Computed values

At the r2SCAN+rVV10 level, F6 Pb1 Pd1 (112̄0) [R3̄m] (t_film = 7.3 Å) shows a surface energy of 0.33 J/m2.

At the r²SCAN level, Sr4 Zn1 (101) [I4/m] (t_film = 11.2 Å) shows a surface energy of 0.54 J/m2.

According to PBEsol, ordered Cd₀.₅Hg₀.₅Se (010) [Cm] (t_film = 10.8 Å) has a surface energy of 0.27 J/m2.

At the r2SCAN+SOC level, Al2 Au2 Zr1 (100) [P4/nmm] (t_film = 4.1 Å) (remark: doubtful: it includes the strain energy of another functional's geometry) shows a surface energy of 1.30 J/m2.

According to HSE06, the (110) surface of NaLiZnSe2 [C2/m] (11.4 Å film) has a surface energy of 0.46 J/m2.

According to PET-OMat-S (machine-learned potential), Ge1 Sc5 Se5 (100) [C2/m] (t_film = 11.4 Å) has a surface energy of 1.14 J/m2.

At the SevenNet-l3i5 (machine-learned potential) level, Ga3 Rh2 Ru1 (101̄0) [P3̄m1] (t_film = 3.7 Å) shows a surface energy of 1.76 J/m2.

According to r²SCAN, Ag1 La2 Sr1 (110) [P4mm] (t_film = 8.0 Å) has a surface energy of 0.61 J/m2.

According to r²SCAN, Ag3 Ga2 Zn3 (010) [C2/m] (t_film = 8.5 Å) has a surface energy of 0.87 J/m2.

According to PET-OMat-S (machine-learned potential), Ir4 Nb3 Zn1 (110) [P4/mmm] (t_film = 10.1 Å) has a surface energy of 2.36 J/m2.

According to r2SCAN+D3(BJ)-ATM, the (010) surface of Nb2TiVO8 [Cmmm] (10.0 Å film) (remark: doubtful: it includes the strain energy of another functional's geometry) has a surface energy of 0.72 J/m2.

At the PET-OMAD-S (machine-learned potential) level, the (0001) surface of TaAlSi [P3212] (6.7 Å film) shows a surface energy of 2.26 J/m2.

At the r²SCAN level, Cs2 I4 Mg1 (100) [I4/mmm] (t_film = 14.5 Å) shows a surface energy of 0.13 J/m2.

At the SevenNet-0+D3(BJ) (machine-learned potential) level, Cs1 I3 V1 (101̄0) [P6₃/mmc] (t_film = 20.7 Å) (remark: not the ground state) shows a surface energy of 0.15 J/m2.

At the HSE06 level, Al5 Ni1 Pt3 (112̄0) [P3m1] (t_film = 4.1 Å) (remark: doubtful: it includes the strain energy of another functional's geometry) shows a surface energy of 1.38 J/m2.

At the r²SCAN level, Au1 Cr1 Te2 (101̄0) [R3̄m] (t_film = 6.8 Å) shows a surface energy of 0.53 J/m2.